Simulation summary

DFT-r2SCAN predicts that a Ga atom (bonded to 4 O at 1.84 to 1.99 Å) in non-crystalline In-Ga oxide of metal composition In:Ga = 1:2 (sample 7, generated by quenching, no defect introduced) (remark: such values missed their lab check; a learned potential made the glass) has a ⁷¹Ga QCC (C_Q) of 25.5 MHz and an asymmetry ηQ of the quadrupole coupling tensor of 0.08.